Calculations on a C atom (in a molecule with no bond to the surface; bonded to 3 H and C; one of 2 alike) of intact adsorbed tricarbonyl(2,3-dimethylbutadiene)ruthenium on amorphous Al₂O₃ with 7.2 OH groups/nm² (at a coverage of 0.90/nm²) with PBEsol ΔSCF on r2SCAN+rVV10 geometries (remark: its lab check passed, but had no case like this; one small patch, and a learned potential made the glass; the surface is metastable, as it has a lower form) yield a C 1s BE (vs. E_vac of the adsorbate-free surface, one-point calibration to experiment) of 290.27 eV.

With RPBE//rev-vdW-DF2, we obtain for cleavage of AlI₃* into AlI₂* + I* on an Al₃Ti(110) slab terminated by Al and pre-covered by 3.6 CH₃CH(CH₃)O per nm² (slab area 1.4 × 10⁻¹⁴ cm² per cell) (remark: the saddle has no imaginary mode on a rigid slab; the layer rearranges into a higher form than its reference, and a lower one may exist; the top lies below the separated reactants or products) a change in apparent activation energy relative to the clean surface, both measured from the gas phase of 3.01 eV.

With r²SCAN, we obtain for Zn-substituted 3C-SiC (F-43m, 1.56% of the C sublattice, dopant concentration 7.6×10²⁰ cm⁻³) (neutral dopants on a regular lattice, r2SCAN cell of the dopant-free crystal, SOC off) (remark: not checked against measurements) a mean energy of the minority-spin Zn p level in the conduction band (above the valence band edge) of 2.02 eV, a bottom of the minority-spin Zn p level in the conduction band (above the valence band edge) of 1.91 eV, a top of the minority-spin Zn p level in the conduction band (above the valence band edge) of 2.17 eV, a filling of the minority-spin Zn p level in the conduction band of 1.0 % and a share on Zn of the minority-spin Zn p level in the conduction band of 27 %.

Calculations on Ti on Hf's site next to Y on Hf's site in HfO2 (space group Pca21) (charge 0, spin 1/2, about C1 symmetry, nucleus: Hf with 7 O at 2.04 to 2.22 Å, 3.19 Å from the atom with the most spin) with HSE (remark: hardly checked against measurements for such a metal; a lower, rearranged state exists; the electron may be partly the host's own; the isotropic part lacks core polarization) yield an isotropic component of the ¹⁷⁷Hf hyperfine tensor of -5.48 MHz and a ¹⁷⁷Hf dipolar HFC A_dip (A∥ = A_iso + 2A_dip) of -0.19 MHz.